Computed values

Ti3Rh2Pt2 [C2/m], substitutional aluminum on the platinum site (AlPt), 1-in-8 replacement
functional: MACE-MPA-0 (machine-learned potential)
substitution energy E_sub: 0.36 eV